Q: What does r2SCAN give for half-Heusler SnCoZr?
A: The formation energy is -0.4 eV per atom.

Q: What does r2SCAN give for BaNb$_8$O$_{14}$ (barium niobium oxide) (space group P$\bar{3}$m1)?
A: The formation energy is -2.7 eV per atom.

Q: What does r2SCAN give for the (001) surface plane of Ca$_6$La$_6$NiGe$_{11}$ (calcium lanthanum nickel germanide) (space group P2$_1$/m)?
A: The work function is 2.3 eV.

Task: estimate the r2SCAN result for Sc2Hf5Nb3C10 (space group P21/m).
Answer: volume 12 Å³ per atom

Task: estimate the r2SCAN result for Zn$_3$HgSi$_4$As$_8$ (space group P222$_1$).
Answer: bulk modulus 75 GPa

Task: estimate the HSE06 result for GaAl$_4$N$_5$ (gallium aluminum nitride) (space group I$\bar{4}$).
Answer: computed least direct gap 4.90 eV and computed band gap with spin-orbit coupling 4.59 eV

Task: estimate the r2SCAN result for Pt$_{13}$B$_2$ (platinum boride) (space group P$\bar{1}$).
Answer: computed band gap 0.0 eV

Task: estimate the HSE06 result for Ca$_3$SnO (calcium tin oxide) (space group R$\bar{3}$m).
Answer: formation energy -1.7 eV per atom